We ran rev-vdW-DF2 on Ir(CO) adsorbed on Ir(211) and found that its q_Bader(ads) is -0.03 e, its work-function difference between the surface with and without the adsorbate, one adsorbate per 1.09 nm² is 0.23 eV and its highest harmonic vibrational frequency of the adsorbate is 1973 1/cm.
We ran r2SCAN+rVV10 on a C atom (in C12H15HfS; bonded to H, 2 C and Hf; one of 8 alike) of the adsorbed product of the step O-Hf(MeCp)2(OMe)* + H2S → O-Hf(MeCp)2(SH)* + MeOH (earlier: Hf(MeCp)2Me(OMe) binds at O-H and loses Me as CH4) on hydroxylated α-cristobalite SiO2(101) (single silanols, 4.9 OH/nm²) (0.61 nm⁻² coverage) (remark: the product may have lower forms) and found that its interatomic distance between bonded C and H atoms is 1.08 Å, its C-C bond length (min) is 1.41 Å, its largest bond length d(C–C) is 1.42 Å, its interatomic distance between bonded C and Hf atoms is 2.46 Å and its height h above the top non-H atom of the adsorbate-free slab is 1.6 Å.
We ran transition-state theory on r2SCAN+rVV10 on tetraisopropoxohafnium adsorbed on amorphous Si3N4 with 4.3 NH2 and 4.3 NH per nm² (2.33 nm² cell) (remark: not checked against measurements; one patch of a glass that a learned potential made; the slab has a lower form) and found that its Arrhenius activation energy of molecular desorption at 250 °C is 1.98 eV, its log10 of the prefactor of molecular desorption in s⁻¹ at 250 °C is 23.4, its decadic logarithm of the molecular desorption rate constant in s⁻¹ at 150 °C is -0.1, its decadic logarithm of the molecular desorption rate constant in s⁻¹ at 250 °C is 4.4, its decadic logarithm of the molecular desorption rate constant in s⁻¹ at 350 °C is 7.4 and its decadic logarithm of the molecular desorption rate constant in s⁻¹ at 450 °C is 9.6.
When an O atom (bonded to 1 In, 1 Ga and 2 Zn; 2.99 Å from the defect) at interstitial H (charge +1; as a hydroxyl; nearest metals Ga at 2.4 Å, Zn at 2.5 Å, Zn at 2.7 Å, Zn at 2.8 Å and Ga at 3.0 Å) in a-InGaZnO4 is calculated with LAK on r2SCAN geometries (remark: such values missed their lab check; a learned potential made the glass), the C_Q(¹⁷O) is -2.39 MHz.
When the reaction O-H* + HfI4 → O-HfI3* + HI at a full inhibitor layer of butylphosphonic acid (bound by BuPO3H2 + OH* → PC4H10O3* + H2O; 3.3 per nm²), less one molecule per cell, on amorphous HfO2 with 6.7 OH per nm² (1.19 nm² cell, gas at 10 Pa) is calculated with transition-state theory on ωB97M-V//r2SCAN+rVV10 (remark: not checked against measurements; from a constrained structure, not a true saddle; one patch of a glass that a learned potential made; the products lie above the transition state; with estimated vibrations), the log10 of the net rate per site in s⁻¹ at 150 °C, for this reaction in the absence of competing ones is -0.5, the log10 of the net rate per site in s⁻¹ at 250 °C, for this reaction in the absence of competing ones is 2.1 and the log10 of the net rate per site in s⁻¹ at 350 °C, for this reaction in the absence of competing ones is 3.5.
When cod adsorbed on Ru(0001) (cod: 1,5-cyclooctadiene) is calculated with r2SCAN+rVV10//rev-vdW-DF2 (remark: the same calculation in rev-vdW-DF2 missed its lab check), the ΔE_ads (negative for stable adsorption) is -2.85 eV and the formation energy referenced to gas-phase CH4 and H2 is 6.36 eV.
We ran DD-PBE0 on HSE06 geometries on an interstitial vanadium atom in diamond cubic silicon (space group Fd-3m) (charge 0, spin 5/2, about Td symmetry, nucleus: Si with 4 Si at 2.31 to 2.35 Å, 4.8 Å from the atom with the most spin, mean of 4 alike) (remark: the ground state is unsure) and found that its integrated spin magnetization in the atom's Voronoi volume is 0.024 electrons.
We ran r2SCAN-D4//ωB97X-D3(BJ) on gaseous PCl3 (name: phosphorus trichloride) (remark: this method's mean absolute error is over its lab check's limit) and found that its VIE is 10.14 eV.